First-principles data

Calculations on intermetallic Cu$_{7}$Zn (space group P2/m) with PBE yield a mean distance d$_{avg}$ of the 12 nearest atoms from the Zn site of 2.598 Å.

With PBEsol, we obtain for monoclinic FeZnB8 (space group #12) a mean distance d$_{avg}$ of the 12 nearest atoms from the Zn site of 2.243 Å.

With PBEsol, we obtain for ZnIn (space group C2/m) a mean distance d$_{avg}$ of the 12 nearest atoms from the Zn site of 3.085 Å.